Simulation summary

[DFT-r2SCAN] interstitial Rh in amorphous MgAl2O4, net charge +1, mean of per-cell minimum-energy sites (remark: a learned potential made the glass): QTAIM charge of Rh = 0.53 e, total spin moment of the cell = 2 Bohr magnetons